Computed values

wurtzite GaN (P63mc), Mn on Ga's site next to O on N's site, charge +1, spin 2, about Cs symmetry, nucleus: Ga with 4 N at 1.94 to 1.97 Å, 3.18 Å from the atom with the most spin, mean of 2 alike; r²SCAN on HSE06 geometries (remark: the isotropic part lacks core polarization; in a test radical the isotropic part was over 25% off the all-electron value); isotropic ⁶⁹Ga hyperfine coupling a 19.9 MHz; axial ⁶⁹Ga hyperfine coupling b (A∥ = a + 2b) 1.31 MHz